Calculated properties

[r²SCAN+rVV10] methylated amorphous SiO2 (a model of SiOCH), with 2.8 Si-CH3 and 1.4 OH per nm², reaction C4H10O3P* + H2 → BuPO3H2 + H* at a full inhibitor layer of butylphosphonic acid (bound by BuPO3H2 + OH* → PC4H10O3* + H2O; 0.7 per nm²), 1.45 nm² cell (remark: this method missed its lab check on layers' densities and losses; one patch of a glass that a learned potential made; the slab may have a lower form): reaction barrier from the adsorbed state = 1.66 eV, ΔETS (vs. separated reactants) = 1.57 eV, energy of the adsorbed products relative to the separated reactants = 1.01 eV, reaction energy to the fully separated products, referenced to the separated reactants = 1.68 eV, ΔE_des (gaseous product) = 0.67 eV
[r²SCAN+rVV10] Si(100)(2×1) with two H atoms per dimer (one on each Si), etch step F2(g) → F (on a further Si) + F (on the site's own Si), with the surface's Si-Si (the named bond) parted (the first reaction of F2 near the Si-Si back bond of (*O)(*Si)(*SiH)SiH; O inserted in one of its back bonds), simulation cell of 1.18 nm² (remark: this method missed its lab check on barriers; another bond may react more easily; no saddle was found): activation energy relative to the start of the reaction path = 0.00 eV